{"compound": "CuAu2TaSe4", "space_group": "P-42m", "method": "PBE", "electron effective mass [electron masses]": 0.26}
{"compound": "barium sulfide (BaS)", "space_group": "P63/mmc", "method": "r2SCAN", "electron effective mass [electron masses]": 0.53}
{"compound": "Ca3PbSe4", "space_group": "I4/mmm", "method": "r2SCAN+rVV10", "electron effective mass [electron masses]": 0.21}
{"compound": "K2PdI2Br4", "space_group": "C2/m", "method": "r2SCAN+rVV10", "electron effective mass [electron masses]": 0.14}